Task: estimate the a mean-field microkinetic model on RPBE//rev-vdW-DF2 (worse than guessing on published processes) result for thermal ALD of Ru on Ru(0001) from Ru(MeCp)2, then HCHO (doses: 10 Pa for 2 s then 100 Pa for 10 s, with 5 s purges) (remark: this model missed its lab check; the model has no sink for the precursor's carbon, so any that stays limits growth; no growth of Ru; that may be false, as this functional puts deposition too far uphill).
Answer: net growth per cycle (GPC) of Ru at 200 °C 0.00 atoms/nm²